First-principles data

With PBEsol, we obtain for a random distribution of Hf on the Al sublattice of cubic RuAl [No. 221] (11.8 defects per 100 lattice sites, i.e. 24% of the Al sublattice) a d_min(Hf–Hf) of 3.06 Å, a shortest Hf–Al distance of 2.92 Å, a shortest Hf–Ru distance of 2.58 Å, a d_min(Al–Al) of 2.92 Å, a shortest Al–Ru distance of 2.54 Å and a d_min(Ru–Ru) of 2.83 Å.